Ga1 In1 O3 (space group P6<sub>3</sub>/mmc)
functional: r2SCAN+rVV10
calculated band gap: 1.84 eV
measured: Ga1 In1 O3 (β-Ga2O3 type, C2/m): band gap 3.3 eV (approximate)

alpha-quartz SiO<sub>2</sub> (space group P3<sub>2</sub>21), (0001)-plane biaxial strain: -0.5%
functional: HSE06 hybrid DFT
calculated band gap: 7.72 eV
measured: unstrained SiO2 (quartz, P3121): band gap 9.0 eV (approximate)